Simulation summary

compound & symmetry & case & theory & remark & formation energy [eV] \\
\hline
orthorhombic MgZn$_2$Te$_3$ & #44 & neutral missing magnesium atom (v$_{Mg}$), 30 atoms per supercell, pure elements as reference & DFT (PBEsol) & doubtful & 3.24 \\
InGaS2 & P-6m2 & neutral Ga-on-In antisite, 32-atom cell, from the pure elements & PET-OMat-S+D3(BJ) (machine-learned potential) & - & -0.27 \\
trigonal Ga$_2$AlP$_2$As & #156 & neutral missing phosphorus atom (v$_{P}$) (next to 1 Al and 3 Ga), 24 atoms per supercell, pure elements as reference & DFT (PBEsol) & doubtful & 3.22 \\
tetragonal SiGe$_7$ & #111 & neutral missing silicon atom (v$_{Si}$), -1.5% biaxial (001) strain, 32-atom supercell, Ge-rich conditions & SevenNet-0 (machine-learned potential) & - & 0.90 \\
lonsdaleite Si & - & neutral interstitial hydrogen atom (H$_{i}$), 36 atoms per supercell, pure elements as reference & DFT (PBEsol) & - & 1.42 \\
tetragonal Mg$_2$Co$_3$Ni$_3$C$_2$ & #115 & neutral cobalt antisite on the magnesium site (Co$_{Mg}$) (next to 4 Co and 8 Ni), 40 atoms per supercell, pure elements as reference & PET-OMat-S (machine-learned potential) & - & 1.85 \\
trigonal Mo$_2$S$_3$Se & #156 & neutral missing sulfur atom (v$_{S}$) (site 2 of 3), 24 atoms per supercell, pure elements as reference & DFT-LDA & - & 3.68 \\
InAs & - & neutral missing arsenic atom (v$_{As}$), 32-atom supercell, As-rich conditions & DFT (PBEsol) & doubtful: it includes the strain energy of another functional's geometry & 2.86 \\
α-B & #166 & neutral interstitial lithium atom (Li$_{i}$), 48 atoms per supercell, pure elements as reference & r2SCAN meta-GGA & - & 0.72 \\
tetragonal Hf$_2$GeSiO$_8$ & #82 & neutral missing oxygen atom (v$_{O}$) (next to 1 Si), 24 atoms per supercell, pure elements as reference & vdW-DF-cx & doubtful: it includes the strain energy of another functional's geometry & 6.22 \\
orthorhombic Al$_2$AsSb & #21 & neutral missing antimony atom (v$_{Sb}$) (site 1 of 2), 24 atoms per supercell, pure elements as reference & PW91 & doubtful: it includes the strain energy of another functional's geometry & 3.14 \\
tetragonal Hf$_3$ZrCN$_3$ & #107 & neutral missing nitrogen atom (v$_{N}$) (next to 4 Hf and 2 Zr), 32 atoms per supercell, pure elements as reference & DFT (PBE) & - & 3.50 \\